We ran PBEsol on r2SCAN+rVV10 geometries on Al in place of Hf at the 180° domain wall on (010) in polar orthorhombic (Pca21) HfO2 (with the tetragonal pattern kept and the polar layers in register, at +1% biaxial strain across the polar axis, charge -1, defect at (0, 0, 0) of the non-polar parent's cell, one defect per 53 Å² of wall) (remark: not checked against measurements; uncorrected for its images' field, which can attract the wall) and found that its Eb to the domain wall (positive if attractive) is 0.496 eV and its defect energy offset between the two domains, magnitude is 0.000 eV. We ran PBEsol on r2SCAN+rVV10 geometries on an interstitial proton attached to O at the 180° domain wall lying in the (110) plane of the polar o-phase (Pca2₁) of Hf0.5Zr0.5O2 (tetragonal pattern reversed across the wall, polar layers in register, cations ordered plane by plane alternating along c, charge +1, defect at (0.25, 0.75, 0.25) of the non-polar parent's unit cell, O on a 3-fold site, 74 Å² of wall per defect) (remark: not checked against measurements; uncorrected for its images' field, which can attract the wall) and found that its Eb to the domain wall (positive if attractive) is 0.142 eV and its defect energy offset between the two domains, magnitude is 0.000 eV. We ran HSE06 on r2SCAN+rVV10 geometries on P substituting for N at the 180° domain wall on (10-10) in wurtzite AlN (IDB*-type inversion domain wall (zigzag), defect in the 0 charge state, areal defect density 1/185 Å⁻²) (remark: not checked against measurements) and found that its Eb to the domain wall (positive if attractive) is 0.039 eV and its defect energy offset between the two domains, magnitude is 0.000 eV.